DFT results

OH-terminated α-cristobalite SiO$_{2}$(101) with 4.9 single Si-OH groups per nm², band of the Si-O stretch of OH bonded to Si (mixed with the motion of the slab's own bonds; 5 modes per cell) at the reacting site after the step O-HfCl3* + Me2NNH2 → O-HfCl2(NHNMe2)* + HCl (earlier: HfCl4 binds at O-H and loses Cl as HCl), 1.6 nm² cell / rev-vdW-DF2 (remark: the product may have lower forms) / average length of the stretching bonds: 1.638 Å